| crystal | space group | theory | E_form [eV per atom] |
|---|---|---|---|
| tetragonal MgCd2SSe2 | I-4m2 | r2SCAN | -1.01 |